Simulation summary

4H-SiC, Er_Si center, polytype 4H, cubic (k) Si site, charge state -1, N_def = 1E20 cm^-3, direction-averaged, carrier scattering of phonons omitted | PBEsol (partly with r2SCAN force constants) + T-matrix and Boltzmann transport (remark: the same calculation in r2SCAN missed its lab check on dopants that give free carriers; the defect's scattering is probably a little low; from a small supercell, whose images affect the defect strongly) | lattice thermal conductivity at room temperature with a boundary scattering length of 20 nm 25.0 W m⁻¹ K⁻¹ | lattice thermal conductivity at room temperature with a boundary scattering length of 100 nm 52.5 W m⁻¹ K⁻¹ | lattice thermal conductivity at room temperature with a boundary scattering length of 1000 nm 79.0 W m⁻¹ K⁻¹